First-principles data

At the GGA-PBEsol level, LaPt<sub>2</sub>GeSi (Pmm2, no. 25) shows a volume of 18.5 Å³/atom.
At the PET-OMat-S (machine-learned potential) level, BaFe<sub>2</sub>SnO<sub>6</sub> (R32, no. 155) shows a volume of 12.8 Å³/atom.
At the PW91 level, TiV2NbS8 (Pm) (remark: doubtful) shows a volume of 20.7 Å³/atom.
At the SevenNet-0 (machine-learned potential) level, HfMoP<sub>2</sub> (Imm2, no. 44) (-0.8% strain applied along the [001] axis) (remark: doubtful: it relaxed to a cell whose proportions differ from the given one's by over 8%) shows a volume of 16.1 Å³/atom.